ordered Hf0.5Ti0.5N [Pmmn], (010) surface plane, slab thickness = 8.7 Å; GGA-PBEsol; surface energy per unit area 1.64 J m-2